DFT results

compound, space group, case, lab value, functional, remark, ΔE_f [eV/atom]
NbGe2, "I4/mmm, no. 139", initial space group: Immm, NbGe2 (P6222): formation enthalpy = -20.8 kcal/mol (298 K), DFT-PBE, -, -0.29
Cu7AgO4, "R-3m, no. 166", -, -, DFT-PBEsol, doubtful: it includes the strain energy of another functional's geometry, -0.35
Pb2SbNbO6, "Amm2, no. 38", -, -, DFT-PBE, -, -1.65
Ni3Fe8Hf9, "I4/m, no. 87", -, -, DFT-PBE, -, -0.27
Ga3In2Sb5, Imm2, -, -, vdW-DF-C09, doubtful: it includes the strain energy of another functional's geometry, -0.07
SbNbSe4, "Cmmm, no. 65", -, -, DFT-PBE, -, -0.29
Sn3HfS8, "P-4m2, no. 115", -, -, SevenNet-0 (machine-learned potential), -, -0.50
Ru2NbTi, "P4/mmm, no. 123", -, -, DFT-PBE, doubtful: it includes the strain energy of another functional's geometry, -0.45
ZrGeSi2O8, "Cmm2, no. 35", -, -, DFT-PBE, doubtful: it includes the strain energy of another functional's geometry, -2.39
Al2B2As3P, P-6m2, -, -, PBE+D3(BJ), -, 0.40
Ni3CoGe2Si2, "Pm, no. 6", -, -, DFT-PBE, -, -0.39
GaIn2Te3, "P-3m1, no. 164", -, -, DFT (r2SCAN), doubtful: it includes the strain energy of another functional's geometry, -0.32
CoMnZr2Se2, "R3m, no. 160", -, -, MACE-MPA-0 (machine-learned potential), -, -0.45
MoLiKN2, "P-4m2, no. 115", -, -, PET-OMat-S (machine-learned potential), -, -0.39
In4Se3S, "P3m1, no. 156", -, -, DFT (LDA), doubtful: it includes the strain energy of another functional's geometry, -0.49
Ga4TiCa, "P6/mmm, no. 191", -, -, DFT-PBEsol, -, -0.34